Calculated properties

DFT-r2SCAN run on LiBe2AlO4 [R-3m] finished: net magnetization = 0.00 Bohr magnetons per atom
DFT-r2SCAN run on K2Cu11S7 [C2] finished: net magnetization = 0.00 Bohr magnetons per atom
HSE06+D3 run on KLiZnO2 [C2/m] finished: net magnetization = 0.00 Bohr magnetons per atom
DFT-r2SCAN run on IrTe2 [Pnma] finished: net magnetization = 0.00 Bohr magnetons per atom
DFT-r2SCAN run on LaPa3As4 [Pm-3m] finished: net magnetization = 0.09 Bohr magnetons per atom
DFT-PBE run on BaPtCd [Pnma] finished: net magnetization = 0.00 Bohr magnetons per atom
HSE06+D3 run on CsLiO [Pnma] finished: net magnetization = 0.00 Bohr magnetons per atom
DFT-r2SCAN run on Ba2ZnWO6 [Fm-3m] finished: net magnetization = 0.00 Bohr magnetons per atom